## C18H9Cl2F3N4O [P21]
r2SCAN+rVV10 results
average Bader volume of C: 9.7 Å^3
average Bader volume of H: 5.8 Å^3
average Bader volume of O: 16.1 Å^3
average Bader volume of N: 15.6 Å^3
average Bader volume of Cl: 29.1 Å^3
average Bader volume of F: 14.9 Å^3

## V12FePt3 [Pmmm]
r2SCAN meta-GGA results
max. atomic-sphere spin moment m_s: 1.93 μB

## Ti5Sn3N [P63/mcm]
r2SCAN meta-GGA results
ΔE_f: -0.74 eV per atom

## La15In4Al [P4/mmm]
r2SCAN meta-GGA results
total magnetic moment per atom: 0.18 μB per atom

## Cs2Pb3HgBr8 [R3m]
r2SCAN+rVV10 results
average Bader volume of Cs: 40.4 Å^3
average Bader volume of Pb: 25.5 Å^3
average Bader volume of Hg: 47.0 Å^3
average Bader volume of Br: 42.7 Å^3

## Eu4N2HBr [R-3m]
r2SCAN meta-GGA results
interband ε_2 at 0.5 eV: 17
interband ε_2 at 0.75 eV: 13
interband ε_2 at 1 eV: 7.1
interband ε_2 at 1.25 eV: 5.9
interband ε_2 at 1.5 eV: 3.7
interband ε_2 at 2 eV: 1.8

## ThAsS [P4/nmm]
HSE06 hybrid DFT results
calculated band gap with SOC: 0.00 eV

## Sr4Ni3Bi8 [P-4m2]
r2SCAN+rVV10 results
Fermi-level DOS projected onto Sr 4d orbitals (per eV per Sr atom): 0.48
Fermi-level DOS projected onto Ni 3d orbitals (per eV per Ni atom): 0.75
Fermi-level DOS projected onto Bi 6s orbitals (per eV per Bi atom): 0.015
Fermi-level DOS projected onto Bi 6p orbitals (per eV per Bi atom): 0.55

## HfTi3Zn2 [P4/mmm]
r2SCAN meta-GGA results
ΔE_f: -0.13 eV per atom

## Zn3GaRhO6 [R3m]
r2SCAN meta-GGA results
m_e* in the ab plane: 0.32 mₑ
electron effective mass along c: 0.43 mₑ

## Sc4C2TeS [P-6m2]
HSE06 hybrid DFT results
calculated band gap: 0.00 eV

## CdCo2Br6 [C2/m]
HSE06 hybrid DFT results
highest Co on-site moment magnitude within atom-centered spheres: 2.61 μB